{"formula": "GeSi₂(1 0 0) slab", "sg": "Imm2, No. 44", "case": "slab thickness 7.8 Å, H-passivated", "xc": "PBE", "E_vac − E_CBM [eV]": 3.3}
{"formula": "wurtzite SiC(101̄0) slab", "case": "slab thickness 13.4 Å, H-passivated", "xc": "rSCAN", "computed minimum direct band gap [eV]": 3.423, "experiment": "bulk SiC (3C, F-43m): smallest direct gap = 6.0 eV (298 K)"}
{"formula": "HfGe₂Si₃N₈", "sg": "Pm, No. 6", "xc": "PBEsol", "mean high-frequency relative permittivity": 5.190, "polarization-averaged long-wavelength refractive index": 2.278}
{"formula": "Ag3In", "sg": "Fmmm", "xc": "PBEsol", "electronic DOS in a window of about ±0.4 eV centered on the Fermi energy [states/eV per atom]": 0.284}
{"formula": "VNiSi(1 1 0) slab", "sg": "F4̄3m, No. 216", "case": "slab thickness = 5.8 Å", "xc": "PBE", "net magnetic moment μ [μ_B/atom]": 0.1}
{"formula": "Ru2Fe4CoNi5", "sg": "I4mm", "xc": "PET-OMat-S (machine-learned potential)", "volume per atom [Å^3/atom]": 12}
{"formula": "B1 HfN", "case": "neutral Cᵢ center, 32-site supercell, μ_Hf at the Hf-rich limit", "xc": "PBEsol", "remark": "doubtful", "energy of formation [eV]": 4.4}
{"formula": "ordered Hf₀.₅Ti₀.₅Si", "case": "film, in (010) orientation,, thickness t ≈ 10 Å (ordered-cell indices)", "xc": "PBE", "work function φ [eV]": 3.9}
{"formula": "Pd₃Bi₂S₂", "sg": "R3̄m, No. 166", "case": "neutral Bi_Pd center, 28-atom supercell, elemental reference states", "xc": "PBE", "remark": "doubtful: it includes the strain energy of another functional's geometry", "energy of formation [eV]": 2.6}
{"formula": "ordered Hf₀.₅Zr₀.₅C", "sg": "R3̄m, No. 166", "case": "neutral v_C center, 28-atom supercell, elemental reference states", "xc": "MACE-MPA-0 (machine-learned potential)", "energy of formation [eV]": 1.1}
{"formula": "CoNiAl₂(1 1 0) slab", "sg": "P4/mmm, No. 123", "case": "slab thickness = 4.0 Å", "xc": "PET-OMat-S (machine-learned potential)", "surface energy σ [J/m^2]": 1.8}
{"formula": "WMo₃SeTe₇", "sg": "Pm, No. 6", "xc": "PBE+D3(BJ)", "a [Å]": 6.234, "lattice constant b [Å]": 3.440, "unit-cell edge length c [Å]": 13.24, "density [g cm⁻³]": 8.450, "mean nearest-neighbour distance [Å]": 2.702, "β angle of the conventional unit cell [°]": 92.66}